Crystal  System  Method  Remark  Result
tetragonal-phase HfO₂ with space group P42/nmc  clamped to the polar phase's (111) plane at 0% biaxial strain, in its own lowest orientation  r²SCAN+rVV10  -  average transverse effective charge Z*_T of Hf 5.27 e; average transverse effective charge Z*_T of O -2.64 e
P21/c phase of Hf₀.₅Zr₀.₅O₂  clamped to the polar phase's (101) plane at -2% biaxial strain, in its own lowest orientation, one quasi-random Hf16Zr16O64 cell  r²SCAN+rVV10  the monoclinic phase is strongly distorted  average transverse effective charge Z*_T of Hf 5.27 e; average transverse effective charge Z*_T of Zr 5.34 e; average transverse effective charge Z*_T of O -2.65 e